Simulation summary

## α-SiO2(0001) (quartz) bearing 9.7 geminal Si-OH groups per nm², ordered monolayer of the aminosilane C15H36N2Si (O-H* + R-SiMe2(NMe2) → O-SiMe2R* + HNMe2, R = 11-aminoundecyl), coverage 3.25 molecules nm⁻², 2 per surface cell
r²SCAN+rVV10 on rev-vdW-DF2 geometries results
remark: not checked against measurements
reaction energy per molecule (from the uncoated surface and the gas, negative if favourable): -1.04 eV

## bare θ-TaN(0001), Ta termination, ordered monolayer of the phosphonic acid C4H11O3P (R-PO(OH)2 → RPO3H* + ½ H2, R = butyl), coverage 3.84 molecules nm⁻², 2 per surface cell
r²SCAN+rVV10 on rev-vdW-DF2 geometries results
remark: not checked against measurements; the uncoated surface has a lower, rebuilt form; a head's P has sunk onto the metal, so it's no plain phosphonate; a proton has passed between the heads, so the equation gives their average form
reaction energy per molecule (from the uncoated surface and the gas, negative if favourable): -3.68 eV

## clean Cu(110), ordered monolayer of the carboxylic acid C7H6O2 (R-COOH → RCOO* + ½ H2, R = phenyl), coverage 3.19 molecules nm⁻², 2 per surface cell
BEEF-vdW on rev-vdW-DF2 geometries results
remark: not checked against measurements; a thicker slab binds a little more weakly
reaction energy per molecule (from the uncoated surface and the gas, negative if favourable): -0.78 eV

## unfunctionalized TiN(100), ordered monolayer of the carboxylic acid C8H8O2 (R-COOH → RCOO* + ½ H2, R = benzyl), coverage 3.2 molecules nm⁻², 2 per surface cell
rev-vdW-DF2 results
remark: not checked against measurements
reaction energy per molecule (from the uncoated surface and the gas, negative if favourable): -2.68 eV
reaction energy per area (from the uncoated surface and the gas, negative if favourable): -8.6 eV/nm²
work function of the uncoated surface: 3.19 eV

## bare tetragonal SrTiO3(001), TiO2-ended, ordered monolayer of the carboxylic acid C9H18O2 (R-COOH → RCOO* + H*, R = octyl, H* on a surface anion), coverage 4.95 molecules nm⁻², 3 per surface cell
optB88-vdW on rev-vdW-DF2 geometries results
remark: not checked against measurements
reaction energy per molecule (from the uncoated surface and the gas, negative if favourable): -2.73 eV

## clean Rh(111), ordered monolayer of the thiol C10H5F17S (R-SH → RS* + ½ H2, R = 1H,1H,2H,2H-perfluorodecyl), coverage 2.3 molecules nm⁻², 1 per surface cell
r²SCAN+rVV10 on rev-vdW-DF2 geometries results
remark: not checked against measurements
reaction energy per molecule (from the uncoated surface and the gas, negative if favourable): -2.98 eV
work function of the uncoated surface: 5.24 eV

## clean Al(111), ordered monolayer of the thiol C6H5F9S (R-SH → RS* + ½ H2, R = 1H,1H,2H,2H-perfluorohexyl), coverage 3.63 molecules nm⁻², 1 per surface cell
optB88-vdW on rev-vdW-DF2 geometries results
remark: not checked against measurements; a thicker slab binds a little more weakly
reaction energy per molecule (from the uncoated surface and the gas, negative if favourable): -1.97 eV

## fully H-terminated diamond (111), i.e. one H atop each top-layer C, ordered monolayer of the alkyne C12H5F17 (C-H* + R-C≡CH → C-CH=CHR*, R = 1H,1H,2H,2H-perfluorodecyl), coverage 2.61 molecules nm⁻², 1 per surface cell
BEEF-vdW on rev-vdW-DF2 geometries results
remark: not checked against measurements
reaction energy per molecule (from the uncoated surface and the gas, negative if favourable): -1.64 eV